Calculated properties

Within PBE0-D3(BJ), gaseous NbBr is found to have a molecular dipole moment of 3.88 D, a HOMO level of -5.38 eV, a calculated frontier orbital energy gap of 2.72 eV, an E_ZPVE of 1.7 kJ mol⁻¹, a standard-state entropy at 298 K of 270 J/(mol K) and a harmonic frequency of the strongest IR band of 277 cm-1.